DFT results

monoclinic NaFe2S4 in P2/m; MACE-MPA-0 (machine-learned potential); bulk modulus B_0: 41 GPa
CuAu-I ordered InGaAs2 in P-4m2; DFT (PBE); bulk modulus B_0: 53 GPa